Calculated properties

When silver at the palladium position (AgPd) in orthorhombic ZrRhPdAu intermetallic in Pmmm, No. 47 (1-in-8 replacement) is calculated with PET-OMat-S (machine-learned potential), the substitution energy E_sub is 1.30 eV.

We ran PBEsol on zinc at the gallium position (ZnGa) in orthorhombic ZrAuGa intermetallic in Pnma, No. 62 (1-in-8 replacement) (remark: doubtful: the cells may differ in a second way, such as a distortion that only some of them made, so their differences needn't come from the stated change) and found that its substitution energy E_sub is 1.14 eV.

We ran HSE06 on lithium at the gallium position (LiGa) (site 1 of 3) in tetragonal Sr2Pd3AuGa4 intermetallic in P-4m2, No. 115 (1-in-16 replacement) (remark: doubtful: it includes the strain energy of another functional's geometry) and found that its substitution energy E_sub is 0.28 eV.

When silver at the copper position (AgCu) in monoclinic Cu2HgGeSSe3 in Cm, No. 8 (1-in-8 replacement) is calculated with r²SCAN, the substitution energy E_sub is 0.30 eV.

We ran SCAN+rVV10 on arsenic at the oxygen position (AsO) in tausonite (strontium titanate) (1-in-24 replacement) (remark: doubtful: it includes the strain energy of another functional's geometry) and found that its substitution energy E_sub is 9.92 eV.

We ran PET-OMat-S (machine-learned potential) on manganese at the antimony position (MnSb) (site 4 of 4) in monoclinic Sb4Te3 in C2/m, No. 12 (1-in-24 replacement) (remark: doubtful: it includes the strain energy of another functional's geometry) and found that its substitution energy E_sub is -0.09 eV.

When sulfur at the arsenic position (SAs) (next to 3 Ga and 1 In) in orthorhombic ordered In0.5Ga0.5As in Pmm2, No. 25 (1-in-12 replacement) is calculated with optB88-vdW (remark: doubtful: it includes the strain energy of another functional's geometry), the substitution energy E_sub is -0.36 eV.

We ran PET-OMat-S (machine-learned potential) on iron at the nickel position (FeNi) in tetragonal NiAgCu2 intermetallic in P4/mmm, No. 123 (1-in-8 replacement) and found that its substitution energy E_sub is 0.43 eV.

We ran optB88-vdW on phosphorus at the sulfur position (PS) in monoclinic Cu2GeSSe2 in Cm, No. 8 (1-in-6 replacement) (remark: doubtful: it includes the strain energy of another functional's geometry) and found that its substitution energy E_sub is 0.51 eV.

When ruthenium at the silicon position (RuSi) in B20 nickel monosilicide (1-in-16 replacement) is calculated with mBEEF (remark: doubtful: it includes the strain energy of another functional's geometry), the substitution energy E_sub is -1.20 eV.

When manganese at the ruthenium position (MnRu) in cubic La5Ru3Al2 intermetallic in I2_13, No. 199 (1-in-12 replacement) is calculated with r²SCAN+rVV10 (remark: doubtful: it includes the strain energy of another functional's geometry), the substitution energy E_sub is 1.40 eV.

We ran HSE06 on manganese at the niobium position (MnNb) in D022 niobium trialuminide (1-in-9 replacement) and found that its substitution energy E_sub is 2.10 eV.

When indium at the zirconium position (InZr) (next to 1 S and 5 Se) in monoclinic ordered Hf0.5Zr0.5S0.75Se1.25 in Pm, No. 6 (1-in-4 replacement) is calculated with HSE06+D3(BJ) (remark: doubtful: it includes the strain energy of another functional's geometry), the substitution energy E_sub is 4.47 eV.

When Y substituting for Sr in Sr2ScBiO6 in P21/c (1 in 8) is calculated with SevenNet-l3i5+D3(BJ) (machine-learned potential), the substitution energy E_sub is -1.80 eV.

We ran r²SCAN on arsenic at the selenium position (AsSe) (site 4 of 8) in triclinic ordered CuGa0.75Al0.25Se2 in P1, No. 1 (1-in-16 replacement) and found that its substitution energy E_sub is 1.25 eV.

When copper at the nickel position (CuNi) in hexagonal Ru3Ni intermetallic in P-6m2, No. 187 (1-in-9 replacement) is calculated with r²SCAN, the substitution energy E_sub is 0.14 eV.

We ran MS1 on cadmium at the indium position (CdIn) in pyrochlore-type indium disilicate (1-in-8 replacement) (remark: doubtful: it includes the strain energy of another functional's geometry) and found that its substitution energy E_sub is 2.59 eV.

When La substituting for Ca (site 2 of 2) in Ca3As2P in P-62m (1 in 18) is calculated with r²SCAN, the substitution energy E_sub is -0.40 eV.

When Cd substituting for Pd (next to 6 Al and 7 Pd) in Pd5Al3 in Pbam (1 in 20) is calculated with SevenNet-0 (machine-learned potential), the substitution energy E_sub is 1.37 eV.

When yttrium at the hafnium position (YHf) in monoclinic Hf2TiSe4Te2 in C2/m, No. 12 (1-in-6 replacement) is calculated with r²SCAN (remark: doubtful: it includes the strain energy of another functional's geometry), the substitution energy E_sub is -0.51 eV.

We ran r²SCAN+SOC on Ga substituting for Cu in Cu2ZnGeTe4 in I-42m (1 in 8) (remark: doubtful: it includes the strain energy of another functional's geometry) and found that its substitution energy E_sub is 0.54 eV.

When molybdenum at the gallium position (MoGa) in zinc-blende gallium arsenide (1-in-16 replacement) is calculated with HSE06 (remark: doubtful: it includes the strain energy of another functional's geometry), the substitution energy E_sub is 3.09 eV.

We ran PBEsol on silicon at the germanium position (SiGe) in tetragonal BaIrGe (barium iridium germanide) in P4/nmm, No. 129 (1-in-16 replacement) and found that its substitution energy E_sub is -0.49 eV.

When selenium at the oxygen position (SeO) (site 2 of 4) in orthorhombic Ga2GeO5 in Pnnm, No. 58 (1-in-20 replacement) is calculated with optB86b-vdW (remark: doubtful: it includes the strain energy of another functional's geometry), the substitution energy E_sub is 3.87 eV.

When Zn substituting for Li in LiMgH3 in R-3 (1 in 8) is calculated with WC (remark: doubtful: it includes the strain energy of another functional's geometry), the substitution energy E_sub is 2.80 eV.

We ran BEEF-vdW on bismuth at the tin position (BiSn) in trigonal AuSnAs (gold tin arsenide) in P3m1, No. 156 (1-in-9 replacement) (remark: doubtful: it includes the strain energy of another functional's geometry) and found that its substitution energy E_sub is 0.23 eV.

When arsenic at the sulfur position (AsS) (next to 2 Ac, 1 La and 3 Rb) in monoclinic Rb2AcLaS4 (rubidium actinium lanthanum sulfide) in P2/m, No. 10 (1-in-16 replacement) is calculated with MACE-MPA-0+D3(BJ) (machine-learned potential), the substitution energy E_sub is 2.87 eV.

We ran r²SCAN+rVV10 on Fe substituting for Pd in Pd2AgZn in Fm-3m (1 in 16) and found that its substitution energy E_sub is 1.75 eV.

We ran r²SCAN on arsenic at the antimony position (AsSb) in hexagonal Ti5CuSb3 (titanium copper antimonide) in P6_3/mcm, No. 193 (1-in-12 replacement) and found that its substitution energy E_sub is -0.67 eV.

When Pt substituting for Ir in D019 WIr3 in P63/mmc (1 in 18) is calculated with PET-MAD-S 1.6 (machine-learned potential), the substitution energy E_sub is 0.26 eV.

We ran PBEsol on arsenic at the tellurium position (AsTe) in cubic Hg3Te2Cl2 in I2_13, No. 199 (1-in-8 replacement) and found that its substitution energy E_sub is 1.20 eV.

When Cl substituting for S (site 4 of 4) in W2SnS4Se2 in P1 (1 in 16) is calculated with r²SCAN+rVV10, the substitution energy E_sub is -0.07 eV.